Simulation summary

At the VASP (PBEsol with hybrid band edges) level, Ge, doped with 10^19.84 cm⁻³ Ga, grown at 700 °C (remark: an upper limit) shows a log10 of the compensating charge per cm³ of 12.
At the HSE (33% exact exchange) defect energies in mass action level, GaAs with Zn impurities at 10^18.2 cm⁻³, grown at 400 °C under conditions corresponding to 0.6 on a scale from anion-poor (0) to anion-rich (1) (remark: an upper limit) shows a log10 of the compensating charge per cm³ of 12.
At the HSE06 defect energies in mass action level, WS$_{2}$ with As impurities at 10^19 cm⁻³, grown at 900 °C under conditions corresponding to 0.1 on a scale from anion-poor (0) to anion-rich (1) (remark: an upper limit) shows a log10 of the compensating charge per cm³ of 12.
At the VASP (PBEsol with hybrid band edges) level, GaAs, doped with 10^16.62 cm⁻³ Mg, grown at 600 °C with anion share 0 (remark: an upper limit) shows a log10 of the compensating charge per cm³ of 12.
According to our DFT code (r2SCAN), WSe$_{2}$ grown in a hydrogen ambient (10^−3.5 bar, 600 °C, anion share 0.3) with Ta at a doping level of 10^17.1 cm⁻³ and given a post-growth anneal at 425 °C (remark: an upper limit) has a log10 of the compensating charge per cm³ of 12.
According to our DFT code (r2SCAN), MoS$_{2}$ with Nb impurities at 10^20.67 cm⁻³, grown at 1100 °C under conditions corresponding to 0.9 on a scale from anion-poor (0) to anion-rich (1) (remark: an upper limit) has a log10 of the compensating charge per cm³ of 12.